{"compound": "the aqueous reaction NH2OH + GeH(SiH3)3 → GeH(ONH2)(SiH3)2 + SiH4", "system": "undissociated molecules at 1 mol/L in pure water, no explicit solvent", "method": "LC-ωPBE-D3(BJ)/SMD//B3LYP-D4", "remark": "checked against only a few measurements", "Gibbs free energy of reaction at 25 °C [kJ/mol]": 22.0}
{"compound": "the aqueous reaction C6H16Si4 (SMILES C1[SiH]2C[SiH]3C[SiH]1C[SiH](C2)C3) + H2O → C6H18OSi4 (SMILES C[SiH]1C[SiH]2C[SiH](O)C[SiH](C1)C2)", "system": "undissociated molecules at 1 mol/L in pure water, no explicit solvent", "method": "ωB97M-V/C-PCM//B3LYP-D4", "remark": "checked against only a few measurements", "Gibbs free energy of reaction at 25 °C [kJ/mol]": -57.6}
{"compound": "the aqueous reaction Si(NH2)3(SiH3) + H2O → Si(OH)(NH2)3 + SiH4", "system": "undissociated molecules at 1 mol/L in pure water, no explicit solvent", "method": "ωB97M-V/SMD//B3LYP-D4", "remark": "checked against only a few measurements", "Gibbs free energy of reaction at 25 °C [kJ/mol]": -127.9, "ΔrE (electronic) [kJ/mol]": -118.9}
{"compound": "reaction SiF3(N(CH3)(SiH3)) + H2O = SiH3(NHCH3) + SiF3(OH) (aqueous, as written)", "system": "purely implicit solvation in pure water, undissociated molecules at 1 M", "method": "ωB97M-V/C-PCM//B3LYP-D4", "remark": "checked against only a few measurements", "Gibbs free energy of reaction at 25 °C [kJ/mol]": -38.2}
{"compound": "aqueous reaction H3PO4 + Al(OH)2(NHAlF(OH)(H2O))(H2O) → P(O)(OH)2(OAlF(OH)(H2O)) + Al(OH)2(NH2)(H2O)", "system": "purely implicit solvation in pure water, undissociated molecules at 1 M", "method": "ωB97M-V/C-PCM//B3LYP-D4", "remark": "checked against only a few measurements", "Gibbs free energy of reaction at 25 °C [kJ/mol]": -67.7}
{"compound": "H3PO4 + SiF2(OH)(CH2SiH3) → SiH3(CH3) + SiF2(OH)(OP(O)(OH)2) in aqueous solution", "system": "purely implicit solvation in pure water, undissociated molecules at 1 M", "method": "ωB97M-V/SMD//B3LYP-D4", "remark": "checked against only a few measurements", "Gibbs free energy of reaction at 25 °C [kJ/mol]": -67.0, "ΔrE (electronic) [kJ/mol]": -69.9}
{"compound": "aqueous reaction S(O)2(OH)(OOH) + H16O2Si10 (SMILES O[Si]1(O)[SiH]2[SiH2][SiH]3[SiH2][SiH]([SiH2]2)[SiH2][SiH]1[SiH2]3) → H2SO4 + H16O3Si10 (SMILES O[Si]1(O)O[SiH]2[SiH2][SiH]3[SiH2][SiH]([SiH2]2)[SiH2][SiH]1[SiH2]3)", "system": "purely implicit solvation in pure water, undissociated molecules at 1 M", "method": "DLPNO-CCSD(T)/CBS//B3LYP-D4 plus ωB97M-V/SMD solvation", "remark": "checked against only a few measurements", "Gibbs free energy of reaction at 25 °C [kJ/mol]": -542.3}
{"compound": "aq. reaction producing AlCl3(H2O) + SbH3 from HCl + AlCl2(SbH2)(H2O)", "system": "purely implicit solvation in pure water, undissociated molecules at 1 M", "method": "ωB97M-V/SMD//B3LYP-D4", "remark": "checked against only a few measurements", "Gibbs free energy of reaction at 25 °C [kJ/mol]": -110.3, "ΔrE (electronic) [kJ/mol]": -106.4}
{"compound": "aq. reaction producing Hf(OH)(OOH)(OSiH3)2 + SiH3(OH) from H2O2 + Hf(OH)(OSiH3)3", "system": "purely implicit solvation in pure water, undissociated molecules at 1 M", "method": "ωB97M-V/C-PCM//B3LYP-D4", "remark": "checked against only a few measurements", "Gibbs free energy of reaction at 25 °C [kJ/mol]": 11.5}
{"compound": "the aqueous reaction Si(OH)(CH3)2(OSiH3) + H2O2 → Si(OH)(CH3)2(OOH) + SiH3(OH)", "system": "undissociated molecules at 1 mol/L in pure water, no explicit solvent", "method": "r2SCAN-D4/SMD//B3LYP-D4", "remark": "checked against only a few measurements", "Gibbs free energy of reaction at 25 °C [kJ/mol]": 20.0}
{"compound": "aq. reaction producing Ge(OH)3(OOH) + GeH3(NH2) from H2O2 + Ge(OH)3(NHGeH3)", "system": "purely implicit solvation in pure water, undissociated molecules at 1 M", "method": "LC-ωPBE-D3(BJ)/SMD//B3LYP-D4", "remark": "checked against only a few measurements", "Gibbs free energy of reaction at 25 °C [kJ/mol]": 12.7}
{"compound": "aq. reaction producing Sn(OH)3(NH2) + SnF3(OH) from H2O + Sn(OH)3(NHSnF3)", "system": "purely implicit solvation in pure water, undissociated molecules at 1 M", "method": "ωB97M-V/C-PCM//B3LYP-D4", "remark": "checked against only a few measurements", "Gibbs free energy of reaction at 25 °C [kJ/mol]": -8.9}